Calculated properties

1. luzonite Ga3AlAs4 (P-43m): r2SCAN+rVV10 energy of formation -0.47 eV/atom